At the PET-OMat-S (machine-learned potential) level, LaGa₃ (C2/m, No. 12) shows a bulk modulus B0 of 64 GPa. At the PET-OMAD-S (machine-learned potential) level, Ti₃VCN₃ (R3m, No. 160) shows a bulk modulus B0 of 277 GPa. According to r2SCAN, AgIn₂PTe₂ (I4̄m2, No. 119) has a bulk modulus B0 of 50 GPa. According to PBEsol, CuHfP₂ (P4/nmm, No. 129) has a bulk modulus B0 of 154 GPa. According to GFN1-xTB (tight binding), ordered InAs₀.₄P₀.₄Sb₀.₂ (P1, No. 1) has a bulk modulus B0 of 56 GPa. According to PET-MAD-S 1.6 (machine-learned potential), BaCuAs (P6̄m2, No. 187) has a bulk modulus B0 of 54 GPa. According to MACE-MPA-0 (machine-learned potential), HfZr₂MoC₄ (R3m, No. 160) has a bulk modulus B0 of 291 GPa. At the PBEsol level, HfNb₅C₄ (C2/m, No. 12) shows a bulk modulus B0 of 239 GPa.